[PBE] cubic CaRuO3 [Pm-3m]: magnetic moment = 0.4 μB/atom
[PW91] L12 Fe₃Pd, pressurized to 3 GPa: magnetic moment = 2.1 μB/atom
[PW91] cobalt (Co) [Fm3̄m]: magnetic moment = 1.6 μB/atom [lab value: saturation moment per atom 1.7 μB (close-packed cubic)]
[r2SCAN] L12 FePd₃, +2.4% biaxial strain parallel to (110), zero out-of-plane strain: magnetic moment = 1.1 μB/atom [lab value: unstrained FePd3 (Cu3Au type, Pm-3m): saturation moment per atom 1.09 μB (0 K, ordered state)]
[PBE] W₂VS₄Se₂, 2D sheet: magnetic moment = 0.1 μB/atom
[rSCAN] HfV2O6 [C222], spins alternating (110) planes: magnetic moment = 0.0 μB/atom
[BLYP] MoCo₂ [Fd3̄m], uniaxially strained by +0.75% along [001]: magnetic moment = 0.4 μB/atom
[r2SCAN] Ba3Fe2Ge4O14 [C2]: magnetic moment = 0.0 μB/atom
[PBEsol] Co3Ni [P63/mmc]: magnetic moment = 1.4 μB/atom
[PBE] BaCoSO [Cmcm], spins alternating (100) planes: magnetic moment = 0.0 μB/atom
[r2SCAN] CuCrWS₄ [P2/m]: magnetic moment = 0.2 μB/atom
[PBE+U] Cd₄FeGaO₇ [P6₃/mmc]: magnetic moment = 0.4 μB/atom